DFT (PBE) gives CoAuSi2 (100) in Pmn21, #31 (5.3 Å thick) an average nearest-neighbor distance of 2.279 angstrom, a z_max − z_min of the slab's atomic positions of 3.744 angstrom and a shortest nearest-neighbor distance of 2.212 angstrom.
DFT (PBE) predicts that the (10-10) surface of wurtzite GaN in P63mc (5.6 Å film) has an average nearest-neighbor distance of 1.863 angstrom, a z_max − z_min of the slab's atomic positions of 3.679 angstrom and a shortest nearest-neighbor distance of 1.837 angstrom.
rev-vdW-DF2 gives a 2D sheet of ordered SnS0.5Se0.5 in P21/m, #11 (1L) an average nearest-neighbor distance of 2.685 angstrom, a distance between the outermost atomic planes of 8.478 angstrom, a lattice parameter a of 4.144 angstrom and a cell parameter along the b axis of 4.371 angstrom.
DFT (r2SCAN) predicts that cubic Li2S (110) (6.0 Å thick) has an average nearest-neighbor distance of 2.397 angstrom, a z_max − z_min of the slab's atomic positions of 3.962 angstrom and a shortest nearest-neighbor distance of 2.380 angstrom.
PBE+D3(BJ) gives a 2D sheet of MoAsF in R3m, #160 (3 ML) an average nearest-neighbor distance of 2.311 angstrom, a distance between the outermost atomic planes of 15.33 angstrom and a mean interlayer distance of 6.073 angstrom.
DFT (PBEsol) gives ordered Ga0.5Sc0.5N (11-20) in R3m, #160 (5.0 Å thick) an average nearest-neighbor distance of 1.927 angstrom, a z_max − z_min of the slab's atomic positions of 3.408 angstrom and a shortest nearest-neighbor distance of 1.851 angstrom.
DFT (PBEsol) gives the (10-10) surface of AuCuSn2 in P-3m1 (11.0 Å film) an average nearest-neighbor distance of 2.642 angstrom, a z_max − z_min of the slab's atomic positions of 9.403 angstrom and a shortest nearest-neighbor distance of 2.612 angstrom.
PBE+D3(BJ) predicts that a 2D sheet of VSnSe4 in P2/m, #10 (1L) has an average nearest-neighbor distance of 2.546 angstrom, a distance between the outermost atomic planes of 3.158 angstrom, a lattice parameter a of 3.500 angstrom and a cell parameter along the b axis of 6.584 angstrom.
DFT (PBE) gives a (100) film of Fe3C (about 8 Å thick, with Co for the outermost Fe) an average nearest-neighbor distance of 1.928 angstrom, a distance between the outermost atomic planes of 6.575 angstrom and a nearest-neighbour separation between a substitutional atom and the host film of 1.886 angstrom.
DFT (r2SCAN) predicts that the (100) surface of Hf4N3 in I4/mmm (11.2 Å film) has an average nearest-neighbor distance of 2.211 angstrom, a z_max − z_min of the slab's atomic positions of 9.289 angstrom and a shortest nearest-neighbor distance of 2.165 angstrom.
DFT (PBE) gives Sc5N4P (001) in I4/m, #87 (9.5 Å thick) an average nearest-neighbor distance of 2.212 angstrom, a z_max − z_min of the slab's atomic positions of 8.225 angstrom and a shortest nearest-neighbor distance of 2.148 angstrom.
DFT (PBEsol) gives the (0001) surface of Fe3Sn in P63/mmc (6.4 Å film) an average nearest-neighbor distance of 2.487 angstrom, a z_max − z_min of the slab's atomic positions of 4.831 angstrom and a shortest nearest-neighbor distance of 2.390 angstrom.
DFT (PBE) predicts that AlCu (10-10) in R-3m, #166 (6.4 Å thick) has an average nearest-neighbor distance of 2.508 angstrom, a z_max − z_min of the slab's atomic positions of 5.019 angstrom and a shortest nearest-neighbor distance of 2.481 angstrom.
DFT (PBEsol) gives MnCoB4 (110) in Pmm2, #25 (9.4 Å thick) an average nearest-neighbor distance of 1.824 angstrom, a z_max − z_min of the slab's atomic positions of 7.717 angstrom and a shortest nearest-neighbor distance of 1.680 angstrom.
DFT (PBEsol) gives a (0001) slab of Y2O3 (roughly 10 Å in thickness, outermost Y sites occupied by Al) an average nearest-neighbor distance of 2.045 angstrom, a distance between the outermost atomic planes of 7.277 angstrom and a nearest-neighbour separation between a substitutional atom and the host film of 1.728 angstrom.
DFT (PBE) predicts that MnNiAs (110) in F-43m, #216 (6.0 Å thick) has an average nearest-neighbor distance of 2.402 angstrom, a z_max − z_min of the slab's atomic positions of 4.023 angstrom and a shortest nearest-neighbor distance of 2.364 angstrom.